| compound | symmetry | theory | crystallographic density Dx [g/cm3] | mean nearest-neighbor separation [Å] | cell parameter a [Å] | average nearest-neighbor distance at the 6-coordinate Sc site [Å] |
|---|---|---|---|---|---|---|
| SrScO3 | Pm-3m | r2SCAN meta-GGA | 4.354 | 2.219 | 4.099 | 2.050 |